First-principles data

MGGAC run on tetragonal IrNiCu₂ (110) surface in P4mm, tetragonal, t_film = 7.4 Å finished: average DOS within approximately ±0.2 eV of the Fermi level = 0.910 states/eV per atom
vdW-DF-cx run on orthorhombic Sr₂IrO₃ (100) surface in Immm, orthorhombic, t_film = 3.6 Å finished: average DOS within approximately ±0.2 eV of the Fermi level = 0.280 states/eV per atom
TASK run on V7Pt in I4/mmm, (100) surface, 6.3 Å film finished: average DOS within approximately ±0.2 eV of the Fermi level = 1.186 states/eV per atom
DFT-PBEsol run on V5Mo4 in I4/mmm, (110) surface, 6.4 Å film finished: average DOS within approximately ±0.2 eV of the Fermi level = 1.200 states/eV per atom
DFT (r2SCAN) run on tetragonal CoPt (110) surface in I4₁/amd, tetragonal, t_film = 9.2 Å finished: average DOS within approximately ±0.2 eV of the Fermi level = 0.800 states/eV per atom, electron spin polarization in an energy window around E_F = -71.06 %, maximum spin magnetic moment on a single atom = 2.182 μ_B
r2SCAN+D3(BJ)-ATM run on orthorhombic Mo₂C in Pnnm, orthorhombic finished: average DOS within approximately ±0.2 eV of the Fermi level = 0.541 states/eV per atom
TASK run on rhombohedral InTeS₂ in R3̄m, rhombohedral finished: average DOS within approximately ±0.2 eV of the Fermi level = 0.320 states/eV per atom, mean carrier speed at the Fermi energy = 5.651 10⁵ m/s
DFT-PBEsol run on rhombohedral Y₂Pt₆P (0001) surface in R3̄m, rhombohedral, t_film = 17.0 Å finished: average DOS within approximately ±0.2 eV of the Fermi level = 0.309 states/eV per atom
DFT-PBEsol run on WMo in Fd-3m, (111) surface, 14.5 Å film finished: average DOS within approximately ±0.2 eV of the Fermi level = 0.515 states/eV per atom
DFT (LDA) run on tetragonal U₂BiN₂ (101) surface in I4/mmm, tetragonal, t_film = 3.7 Å finished: average DOS within approximately ±0.2 eV of the Fermi level = 2.832 states/eV per atom, electron spin polarization in an energy window around E_F = 96.82 %, maximum spin magnetic moment on a single atom = 1.185 μ_B
r2SCAN+SOC run on rhombohedral PdAuIn in R3̄m, rhombohedral finished: average DOS within approximately ±0.2 eV of the Fermi level = 0.395 states/eV per atom
hybrid DFT (HSE06) run on rock-salt InAs in Fm-3m, (001) surface, 11.3 Å film (remark: doubtful) finished: average DOS within approximately ±0.2 eV of the Fermi level = 0.434 states/eV per atom
optPBE-vdW run on tetragonal TaPd₂ (001) surface in I4/mmm, tetragonal, t_film = 8.4 Å finished: average DOS within approximately ±0.2 eV of the Fermi level = 0.998 states/eV per atom
DFT-PBEsol run on cubic TaNbWRu (110) surface in F4̄3m, cubic, t_film = 4.5 Å finished: average DOS within approximately ±0.2 eV of the Fermi level = 1.080 states/eV per atom
SG4 run on monoclinic Pd₃AuZn in C2/c, monoclinic finished: average DOS within approximately ±0.2 eV of the Fermi level = 0.513 states/eV per atom
DFT-PBEsol run on tetragonal RhPt₅Pd₄ (110) surface in P4/mmm, tetragonal, t_film = 7.8 Å finished: average DOS within approximately ±0.2 eV of the Fermi level = 1.802 states/eV per atom
DFT-PBEsol run on cubic Fe in Fm3̄m, cubic (remark: doubtful) finished: average DOS within approximately ±0.2 eV of the Fermi level = 1.623 states/eV per atom, mean carrier speed at the Fermi energy = 3.741 10⁵ m/s, maximum spin magnetic moment on a single atom = 0.056 μ_B; vs experiment: Fe (γ (fcc), Fm-3m): ordered moment = 0.7 μB (for Fe, approximate, metastable γ-Fe at low temperature)
hybrid DFT (HSE06) run on tetragonal Hf₄TaN₄ (001) surface in I4/m, tetragonal, t_film = 4.5 Å finished: average DOS within approximately ±0.2 eV of the Fermi level = 0.383 states/eV per atom
optB88-vdW run on monoclinic HfTaS₃Se in Pm, monoclinic, nanosheet, 1L (remark: doubtful) finished: average DOS within approximately ±0.2 eV of the Fermi level = 0.386 states/eV per atom
vdW-DF2 run on trigonal Ti₆Bi₂N (0001) surface in P3̄m1, trigonal, t_film = 4.8 Å finished: average DOS within approximately ±0.2 eV of the Fermi level = 1.640 states/eV per atom
DFT (r2SCAN) run on tetragonal Sc₂Zr₂Ag (110) surface in I4/mmm, tetragonal, t_film = 4.5 Å (remark: doubtful) finished: average DOS within approximately ±0.2 eV of the Fermi level = 1.245 states/eV per atom
hybrid DFT (HSE06) run on RhNi4 in I4/m, (101) surface, 9.0 Å film (remark: doubtful: the cells may be in different spin or electronic states, so their differences needn't come from the stated change) finished: average DOS within approximately ±0.2 eV of the Fermi level = 0.255 states/eV per atom, electron spin polarization in an energy window around E_F = -12.98 %, maximum spin magnetic moment on a single atom = 1.127 μ_B
DFT (r2SCAN) run on monoclinic Mg₄CuGa (001) surface in C2/c, monoclinic, t_film = 4.8 Å finished: average DOS within approximately ±0.2 eV of the Fermi level = 0.398 states/eV per atom
DFT-PBEsol run on orthorhombic MnFe₂Co₃ (010) surface in Cmmm, orthorhombic, t_film = 12.0 Å finished: average DOS within approximately ±0.2 eV of the Fermi level = 1.155 states/eV per atom, electron spin polarization in an energy window around E_F = -23.92 %, maximum spin magnetic moment on a single atom = 3.160 μ_B